| crystal | case | functional | remark | number of electrons transferred from the defect to the electrode (Bader) | closest-neighbor bond length of the Ti atom, to O [Å] | Q_Bader(Ti) [e] |
|---|---|---|---|---|---|---|
| Ti-for-Hf substitution in a metal-insulator-metal structure (TiN(111) electrodes, orthorhombic Hf₀.₅Zr₀.₅O₂, 5.6 excess O per nm²) | 7-fold O-coordinated site in o-Hf₀.₅Zr₀.₅O₂, 3.0 Å from the outer electrode plane at interface 1, 6.3×10¹³ cm⁻² | r2SCAN | one site in one model | -0.41 | 1.98 | 1.80 |